transition-state theory on r2SCAN+rVV10 gives RuO4 adsorbed on methylated amorphous SiO2 (a model of SiOCH), with 2.8 Si-CH3 and 1.4 OH per nm² (1.45 nm² cell, gas at 10 Pa) (remark: not checked against measurements; a lower, reacted state exists; one patch of a glass that a learned potential made; the slab may have a lower form) a log10(equilibrium coverage) of the molecularly adsorbed species at 250 °C, as a fraction of sites and with reactions neglected of -6.4.